a bilayer of WSiGeN4 (N-Si-N-W-N-Ge-N from the bottom) on MoSi2N4 with its upper layer shifted 7/12 of the cell's long diagonal from AbBcBbA AcCbCcA stacking, sites lettered from the bottom, anions in capitals, strained to a common lattice, AbBcBbA BaAcAaB is at 1/3
functional: r²SCAN+rVV10
remark: not checked against measurements
ΔE vs. AbBcBbA BaAcAaB stacking: 44.78 meV per unit cell
d_int (distance between the layers' facing atomic planes): 3.134 angstrom
electrostatic potential difference (vacuum above minus vacuum below): -555.8 mV

bilayer of MoSiGeN4 (N-Ge-N-Mo-N-Si-N from the bottom) on MoSiGeN4 (N-Si-N-Mo-N-Ge-N from the bottom) midway between AbBcBbA BaAcAaB and AbBcBbA CbBaBbC stacking, stacking sequence read from the bottom up, capital letters denote anions
functional: LDA
remark: not checked against measurements
ΔE vs. AbBcBbA BaAcAaB stacking: 30.48 meV per unit cell
d_int (distance between the layers' facing atomic planes): 2.987 angstrom